## Ag2 Hg1 S3 Se1 Sn1 [Pm]
LC-ωPBE results
remark: doubtful: it includes the strain energy of another functional's geometry
configurational energy (Cm ordering taken as zero): 180.6 meV per atom

## LiCdInTe2Se [P1], P1 order with 56% unlike pairs
vdW-DF-cx results
remark: doubtful: it includes the strain energy of another functional's geometry
configurational energy (Cm ordering taken as zero): 13.65 meV per atom

## Ge1 Se3 Sn2 Te1 [P1], P1-ordered, unlike-pair fraction 42%
rVV10 results
remark: doubtful: it includes the strain energy of another functional's geometry
configurational energy (Cm ordering taken as zero): 3.013 meV per atom

## Pd1 Pt1 S1 Se3 [P1]
r2SCAN+D3(BJ) results
configurational energy (Cm ordering taken as zero): -0.224 meV per atom

## Bi2 Ge2 Te5 [P1], P1-ordered, unlike-pair fraction 44%
GGA-PBEsol results
configurational energy (Cm ordering taken as zero): -7.590 meV per atom

## Bi1 S4 Sb1 [P1], P1-ordered, unlike-pair fraction 50%
r2SCAN+D3(BJ) results
configurational energy (Cm ordering taken as zero): 1.607 meV per atom

## Bi6 S2 Se4 Te3 [C2/m]
GFN1-xTB (tight binding) results
configurational energy (Cm ordering taken as zero): 0.598 meV per atom

## Al2 Ge4 La2 Sr1 [P-1], C2/m ordering
PET-MAD-S 1.6 (machine-learned potential) results
configurational energy (Cm ordering taken as zero): -12.39 meV per atom

## S3 Se1 Sn2 [C2/m]
LDA results
configurational energy (Cm ordering taken as zero): -2.985 meV per atom

## InAl4AsPSb3 [P1], P1 order with 80% unlike pairs
r²SCAN results
configurational energy (Cm ordering taken as zero): -0.616 meV per atom

## HfZr3Si8 [Pm]
HSE12 results
remark: doubtful: it includes the strain energy of another functional's geometry
configurational energy (Cm ordering taken as zero): 0.126 meV per atom

## LiCu2TaSeS3 [C2]
r²SCAN results
configurational energy (Cm ordering taken as zero): 1.305 meV per atom